Q: What does r2SCAN give for Hf4 K1 S8 [R-3m, rhombohedral]?
A: The E_form is -1.83 eV/atom.

Q: What does r2SCAN+rVV10 give for Ag2 Ba2 Sn1 [C2/c, monoclinic]?
A: The E_form is -0.49 eV/atom.